Simulation summary

* CoSi₂ (space group Fm-3m), Zr substituting for Co in an off-center position: RPBE (remark: not checked against measurements) relative formation energy of Zr (most stable site = 0) under extreme Co-rich conditions, at which a native defect forms at no energy cost 1.78 eV, relative formation energy of Zr (most stable site = 0) under extreme Si-rich conditions, at which a native defect forms at no energy cost 0.64 eV, defect formation energy relative to the lowest-energy Zr site, with chemical potentials halfway between their extremes 1.10 eV
* Al3Sc (space group Pm-3m), Zr on Sc's site: r2SCAN (remark: not checked against measurements) relative formation energy of Zr (most stable site = 0) under extreme Al-rich conditions, at which a native defect forms at no energy cost 0.00 eV, relative formation energy of Zr (most stable site = 0) under extreme Sc-rich conditions, at which a native defect forms at no energy cost 0.00 eV, defect formation energy relative to the lowest-energy Zr site, with chemical potentials halfway between their extremes 0.00 eV